Computed values

crystal & symmetry & system & theory & distance from the Pd atom to its nearest neighbour, P (charge +1) [Å] & displacement of the Pd atom from the lattice site (charge +1) [Å] & distance from the Pd atom to its nearest neighbour, P (charge 0) [Å] & displacement of the Pd atom from the lattice site (charge 0) [Å] & distance from the Pd atom to its nearest neighbour, P (charge -1) [Å] & displacement of the Pd atom from the lattice site (charge -1) [Å] \\
\hline
zinc-blende InP & F-43m & Pd on In's site & DD-RSH-CAM & 2.33 & 0.18 & 2.36 & 0.08 & 2.37 & 0.10 \\